Crystal, Space group, Theory, Formation energy [eV per atom]
CsKCa2P2, P4mm, LDA+SOC, -0.86